Calculated properties

GeO5SrTi [P21/c] was studied in r2SCAN's bands fitted to HSE06's (with spin-orbit coupling), where its HSE06+SOC band gap of the bands used equals 4.58 eV.

the Ge6Os7Sc4(321) surface [Im-3m] was studied in r2SCAN meta-GGA, where its surface formation energy equals 1.92 J/m².

Within Boltzmann equation in r2SCAN, GaGeO3 [P-31m] is found to have an off-diagonal share of the lattice thermal conductivity at 300 K from r2SCAN Boltzmann transport of 1.59 %, a max-to-min anisotropy ratio of the phonon thermal conductivity at 300 K from r²SCAN BTE calculations of 1.49, a smallest principal value of the lattice thermal conductivity tensor at 300 K calculated with the r²SCAN functional of 20.2 W m⁻¹ K⁻¹, an average phonon linewidth-to-frequency ratio at 300 K from the Boltzmann transport equation with r2SCAN of 1.28 % and an orientation-averaged phonon thermal conductivity at 300 K from r²SCAN Boltzmann transport calculations of 26.80 W m⁻¹ K⁻¹.

La2O3Y [P-3m1] was studied in r2SCAN, from the optical spectrum, where its Drude plasma frequency equals 4.69 eV.

Within r2SCANh, CdLi2O4Ti [I-42m] is found to have a volume of 11.8 Å³/atom.

Within r2SCAN+rVV10, BI12Zr6 [R-3] is found to have a density of 5.58 g/cm³, a signed distance to the hull of all other phases (positive above) of -33 meV atom⁻¹, a cohesion energy of 4.27 eV/atom and a density of states at the Fermi energy of 0.20 per eV per atom.

mullite-type Al4Bi2O9 (gap: G0W0, wavelength: 248, period: 100, width: 30, height: 150) was studied in Meep, on r2SCAN with the gap of G0W0 from r2SCAN, where its extinction ratio of the wire grid at 248 nm equals 0.2 dB and its wire-grid transmission for the passed polarisation at 248 nm equals 99 %.

Within r2SCAN+U, Fe2Ti2O7 [P-1] is found to have a volume of 10.5 Å³/atom.

As3Y4 [R-3m] was studied in G0W0 from r2SCAN, where its inelastic lifetime τ of 2 eV electrons in the G0W0 approximation equals 3.6 fs, its mean free path for inelastic scattering of 2 eV electrons at the G0W0 level equals 1.3 nm, its mean free path for inelastic scattering of 5 eV electrons at the G0W0 level equals 0.5 nm, its G0W0 quasiparticle lifetime of holes 2 eV below the Fermi level equals 11.4 fs and its hole IMFP at 2 eV (G0W0) equals 2.66 nm.

Within r2SCAN meta-GGA, GeSi3Ti2 [Amm2] is found to have a net magnetization of 0.00 μB per atom.

Within an optimally tuned hybrid with spin-orbit coupling, Ca3O7Zr2 [Cmcm] is found to have a theoretical energy gap of 5.87 eV.

perovskite lanthanum tungsten nitride was studied in HSE06 hybrid DFT, where its formation enthalpy equals -1.03 eV/atom.